Computed values

* C10H16Cl2N4 (C2/c, monoclinic): r2SCAN+rVV10 calculated VBM–CBM gap 4.7 eV
* C16H6AuCuF10N2 (P1, triclinic): HSE calculated VBM–CBM gap 3.7 eV
* MoMgCsF6 (Imma, orthorhombic): HSE calculated VBM–CBM gap 3.9 eV
* MnNa2F4 (Pbam, orthorhombic): HSE calculated VBM–CBM gap 4.8 eV
* VNiSe2 (P21/m, monoclinic): HSE calculated VBM–CBM gap 0.4 eV
* MoMnF6 (P-1, triclinic): HSE calculated VBM–CBM gap 2.3 eV
* Fe2CdI8 (C2/m, monoclinic): r2SCAN+U+rVV10 calculated VBM–CBM gap 1.3 eV
* VInF6 (Fm-3m, cubic): r2SCAN+U calculated VBM–CBM gap 1.8 eV